Calculated properties

With HSE06 on r²SCAN geometries, we obtain for a Ga atom (bonded to 4 O; 3.84 Å from the defect) at interstitial H (charge -1; as H on metal; nearest metals Zn at 1.6 Å, Zn at 2.2 Å, Zn at 2.4 Å, Zn at 2.8 Å and Ga at 2.8 Å) in amorphous Ga-Zn oxide (Ga:Zn = 1:1) (remark: such values missed their lab check; a learned potential made the glass; usually not the lowest form at this charge; includes a lasting rearrangement of the glass) a ⁷¹Ga quadrupole coupling C_Q (eQV_zz/h) of -11.0 MHz. With r²SCAN, we obtain for a Ga atom (bonded to 5 O at 1.89 to 2.06 Å) in amorphous indium gallium zinc oxide with an atomic ratio of In:Ga:Zn = 1:4:1 (defect-free, quenched sample 3) (remark: such values missed their lab check; a learned potential made the glass; the sign means little, as η is near 1) a ⁷¹Ga quadrupole coupling C_Q (eQV_zz/h) of -12.5 MHz and a ηQ of 0.98.